When Pd2Ca3 (space group R-3, #148) is calculated with r2SCAN+rVV10, the modulus of elasticity in shear is 20 GPa and the elastic modulus (E) is 53 GPa. We ran r²SCAN on In2Au6Cu (space group P42/mnm, #136) and found that its modulus of elasticity in shear is 21 GPa and its elastic modulus (E) is 59 GPa. When CdBa2Se3 (space group Pnma, #62) is calculated with r²SCAN, the modulus of elasticity in shear is 21 GPa and the elastic modulus (E) is 54 GPa. We ran r²SCAN on double perovskite UZnBa2O6 and found that its modulus of elasticity in shear is 50 GPa and its elastic modulus (E) is 133 GPa. We ran r²SCAN on Rh3Ru2FeTi2B2 (space group Pbam, #55) and found that its modulus of elasticity in shear is 126 GPa and its elastic modulus (E) is 324 GPa. We ran r²SCAN on Pt2Co (space group I4/mmm, #139) and found that its modulus of elasticity in shear is 99 GPa and its elastic modulus (E) is 261 GPa. When Nb7Ti (space group I4/mmm, #139) is calculated with PBEsol, the modulus of elasticity in shear is 18 GPa and the elastic modulus (E) is 52 GPa. We ran r²SCAN on Ca3N2 (space group Ia-3) and found that its modulus of elasticity in shear is 36 GPa and its elastic modulus (E) is 93 GPa. When NbSc7Au8S16 (space group C2/m, #12) is calculated with r²SCAN, the modulus of elasticity in shear is 14 GPa and the elastic modulus (E) is 40 GPa. When Mo8WZr7O32 (space group I-42m, #121) is calculated with r2SCAN+U, the modulus of elasticity in shear is 145 GPa and the elastic modulus (E) is 370 GPa. Measurements on MgO (Fm-3m) find a Young's modulus of 294.7 GPa (ceramic, 298 K, sample density 3.506 g/cm3). Measurements on MgO (periclase, Fm-3m) find a shear modulus of 130.3 GPa (298 K, isotropic average). We ran r2SCAN+rVV10 on magnesium oxide (MgO) (space group F-43m, #216) and found that its modulus of elasticity in shear is 50 GPa and its elastic modulus (E) is 133 GPa. As measured, TaN (ε, P-62m) has a Young's modulus of 575.65 GPa (293 K). When delta-tantalum nitride (space group Fm-3m, #225) is calculated with r²SCAN, the modulus of elasticity in shear is 117 GPa and the elastic modulus (E) is 316 GPa. We ran r2SCAN+rVV10 on InSc2Se (space group P63/mmc, #194) and found that its modulus of elasticity in shear is 44 GPa and its elastic modulus (E) is 110 GPa. We ran r²SCAN on AuCo14 (space group P42/mnm, #136) and found that its modulus of elasticity in shear is 49 GPa and its elastic modulus (E) is 135 GPa. When Zn2Yb (space group Imma, #74) is calculated with r²SCAN, the modulus of elasticity in shear is 30 GPa and the elastic modulus (E) is 76 GPa. When Zr5C3N2 (space group R-3m) is calculated with r²SCAN, the modulus of elasticity in shear is 181 GPa and the elastic modulus (E) is 435 GPa.